{"compound": "hexagonal Ni2SbTe", "space_group": "P-6m2, hexagonal", "method": "r²SCAN", "first-stage gravimetric S uptake capacity [%]": 2.9}
{"compound": "NiPdAs", "space_group": "P4/nmm", "method": "r²SCAN", "first-stage gravimetric S uptake capacity [%]": 4.5}